DFT results

Task: estimate the r2SCAN+rVV10 result for Ti3BeP2 (Pnma).
Answer: shear modulus 118 GPa and Young's modulus 286 GPa

Q: What does DFT (PBEsol) give for rhombohedral BaHf(BO3)2 (R-3c)?
A: The net moment is 0.0 μB per atom.